vacant O site near the interface of orthorhombic-phase HfO2(100) on amorphous SiO2, 1.8 Å into the orthorhombic HfO2 from interface 1, total charge 0, reaction: the O vacancy + H2 → 2 H on its cations
functional: HISS
remark: one path at one site in one model; an end point may not be fully relaxed; more than one step, with one saddle converged; not checked against measurements
ETS − E(site⁰) − E(H2, gas): 0.65 eV

O vacancy in the vicinity of the a-SiO2/a-La2O3 interface, 2.4 Å into the amorphous La2O3 from interface 1, total charge 0, reaction: the O vacancy + H2 → 2 H on its cations
functional: HSE06
remark: one path at one site in one model; a doubtful saddle; no saddle lies above both ends; a lower spin state wasn't relaxed; not checked against measurements
ETS − E(site⁰) − E(H2, gas): 0.26 eV

O vacancy near the interface of La-doped HfO2/SiO2 on Si(001), 4.8 Å into the amorphous HfO2 from interface 2, the first interface of SiO2 with HfO2, total charge 0, reaction: the O vacancy + H2 → 2 H on its cations
functional: HISS
remark: one path at one site in one model; not checked against measurements
ETS − E(site⁰) − E(H2, gas): 0.31 eV
final-state energy relative to the isolated neutral site and gas-phase H2: -2.24 eV

regular Si-O bond near the Si4O5N2/Si(001) interface, 1.4 Å into the amorphous Si4O5N2 from interface 1, total charge 0, reaction: among the atoms of Si-O + H2, a step that breaks H-H and forms Si-H and O-H
functional: r2SCAN+rVV10
remark: one path at one site in one model; a more direct path may be much lower; not checked against measurements
ETS − E(site⁰) − E(H2, gas): 2.65 eV

O vacancy near the interface of SiO2 on Si-strained Si0.5Ge0.5(001), 5.7 Å into the amorphous SiO2 from interface 1, total charge 0, reaction: Si-Si + H2 → Si-H + H-Si
functional: RPBE
remark: one path at one site in one model; not checked against measurements
ETS − E(site⁰) − E(H2, gas): 2.74 eV
final-state energy relative to the isolated neutral site and gas-phase H2: -0.11 eV